crystal, case, functional, remark, result
decomposition of adsorbed Si(CH3)3 to adsorbed Si(CH3)2 and adsorbed CH3 on the Mo(110) surface, -, harmonic transition-state theory on rev-vdW-DF2, this method missed its lab check on barriers, "log10 of the forward rate constant in s⁻¹ (200 °C) 7.9; log10 of the forward rate constant in s⁻¹ (300 °C) 8.8; log10 of the forward rate constant in s⁻¹ (400 °C) 9.4; log10 of the backward rate constant in s⁻¹ (300 °C, per site at unit coverages) 4.5"
bond scission of adsorbed CH3C(C)CH2 that gives CH3C(C)CH* and H* on ruthenium (0001), -, harmonic transition-state theory on RPBE//rev-vdW-DF2, -, "log10 of the forward rate constant in s⁻¹ (200 °C) 10.4; log10 of the forward rate constant in s⁻¹ (300 °C) 10.9; log10 of the forward rate constant in s⁻¹ (400 °C) 11.2; log10 of the backward rate constant in s⁻¹ (300 °C, per site at unit coverages) 8.0"
RhCl(PF3)2* → RhCl(PF3)* + PF3* on NH-precovered Rh(111) (3.8 NH/nm²), supercell area of 1.57 nm², harmonic transition-state theory on rev-vdW-DF2, "this method missed its lab check on clean surfaces' barriers; it may split as it lands; may be too fast, as any rise to the separated fragments isn't counted", log10 of the forward rate constant in s⁻¹ (200 °C) 9.9; log10 of the forward rate constant in s⁻¹ (300 °C) 10.4; log10 of the forward rate constant in s⁻¹ (400 °C) 10.7
the reaction Ir(cod)(Cp)* → Ir(cyclo[CCHCHCHCH])(cod)* + H* on Ir(211), "cod: 1,5-cyclooctadiene", harmonic transition-state theory on RPBE//rev-vdW-DF2, -, "log10 of the forward rate constant in s⁻¹ (200 °C) 13.0; log10 of the forward rate constant in s⁻¹ (300 °C) 13.1; log10 of the forward rate constant in s⁻¹ (400 °C) 13.1; log10 of the backward rate constant in s⁻¹ (300 °C, per site at unit coverages) -10.8; log10 of the reaction probability per collision from the gas (300 °C) -6.3"